First-principles data

compound; space group; functional; remark; energy of mixing ΔE_mix (reference states: AuGeBi and AuGeSb, both in space group P3m1) [meV atom⁻¹]
Au4Ge4Bi3Sb; P3m1, trigonal; r2SCAN; doubtful: the cell and its end members may not have kept one structure; 4.041